First-principles data

wulfenite (MoO4Pb) [I4_1/a, no. 88], (001)-oriented surface, 15.4 Å thick by HSE06@PBE -> valence band maximum below the vacuum level 8.1 eV
ordered RuCl1.5Br1.5 [Amm2, no. 38] by PBE (remark: doubtful) -> N(E) within ~0.4 eV of EF 0.623 states/eV per atom
I3LiO8 [P-4, no. 81] by SevenNet-0 (machine-learned potential) -> single-crystal elastic constant C44 6.92 GPa, highest phonon frequency at q = 0 for the cell used in the calculation 771.3 cm^-1, νH 0.298, isotropic aggregate VP 2.604 km/s, transverse sound velocity vt of the polycrystalline aggregate 1.396 km/s, ΘD (elastic) 184.8 K
CsCl-type RbI [Pm-3m], Te substituting for I, 1 in 16 by PBE -> substitution energy 2.6 eV
ordered In0.5Al0.5N [I-42d, no. 122] by HSE06 -> calculated E_gap 2.7 eV [expt.: In0.5Al0.5N (alloy, wurtzite, P63mc): optical gap 2.56 eV (film, sputtered on sapphire, degenerate n-type 10^20-10^21 cm-3, Burstein-Moss shifted)]
Al2InO6Y [R32, no. 155] by PBE0@PBE -> calculated E_gap 4.7 eV
CoGeNi2Si2Ti3 [Pm, no. 6] by r2SCAN -> N(E) within ~0.4 eV of EF 0.655 states/eV per atom
GaLiSSe(100) surface [Pmn2_1, no. 31], 9.7 Å thick by r2SCAN -> CBM depth below vacuum 3.6 eV